r2SCAN+rVV10 gives Ba2Ag4GeSb3 (#115) a small-sphere absorption in water over the 400–700 nm range of 16 μm²/μm³ and a small-sphere absorption in water over the 700–1350 nm range of 9.7 μm²/μm³.